DFT results

* α-quartz SiO2(10-10) at 7.6 vicinal silanol groups/nm², etch step (*O)SiF3 + HF(g) + NH3(g) → *OH + NH3(g) + SiF4(g) (HF breaking the last Si-O back bond, with NH3 as the proton's relay; once the site has reacted with 2 HF), 1.31 nm² surface cell: HSE06-D3(BJ)//r2SCAN+rVV10 with a ωB97M-V cluster correction (remark: not checked against measurements; a better way to the gas may need less) desorption energy of both gaseous products 1.01 eV
* tetragonal SrTiO3(001) (SrO termination), hydroxylated: 3.3 nm⁻² OH bridging two Sr, 3.3 nm⁻² lattice OH, etch step *Sr + *OH + HF(g) + HF(g) → *Sr-F + HF(g) + H2O(g) (HF turning OH into H2O, with a second HF as the proton's relay, with its F going to Sr), 1.21 nm² surface cell: RPBE//r2SCAN+rVV10 (remark: not checked against measurements; a better way to the gas may need less; other bonds change too; the surface is metastable, as it has a lower form) desorption energy of both gaseous products 1.72 eV
* hydroxylated c-In2O3(111) (bixbyite) with 3.4 bridging OH per nm², etch step *In + *OH + HF(g) + HF(g) → *In-F + HF(g) + H2O(g) (HF turning OH into H2O, with a second HF as the proton's relay), 1.78 nm² surface cell: r2SCAN+rVV10 (remark: not checked against measurements; includes a rearrangement after desorption) desorption energy of both gaseous products 2.03 eV